We ran DFT (PBEsol) on HfSnO4 [#11] and found that its ΘD (elastic) is 409.4 K. We ran DFT (PBEsol) on Ti2N2O [Cmc21] and found that its ΘD (elastic) is 415.4 K. We ran PET-OMat-S (machine-learned potential) on Al3AsSb2 [#44] and found that its ΘD (elastic) is 306.2 K. We ran DFT (PBEsol) on Zr2AgCu [#99] and found that its ΘD (elastic) is 321.4 K. When Sr2CuAl [#160] is calculated with DFT (PBEsol), the ΘD (elastic) is 151.2 K. We ran PET-OMat-S (machine-learned potential) on In5As2Sb3 [#44] and found that its ΘD (elastic) is 202.4 K. When Cd3Mg3S2Se4 [P-3m1] is calculated with DFT (PBEsol), the ΘD (elastic) is 329.6 K. When WRuNi2 [#119] is calculated with HISS, the ΘD (elastic) is 442.9 K. When MgTaCu2 [#123] is calculated with DFT (PBEsol), the ΘD (elastic) is 312.7 K. When B27-titanium monoboride is calculated with DFT (PBEsol), the ΘD (elastic) is 980.9 K. Measurements on it find a Debye temperature of 662 K (calorimetric, traces of TiB2, low-temperature specific heat). We ran DFT (PBEsol) on WRu2 [#2] and found that its ΘD (elastic) is 386.9 K. When Mg2PbSiP4 [#82] is calculated with DFT (PBEsol), the ΘD (elastic) is 315.3 K.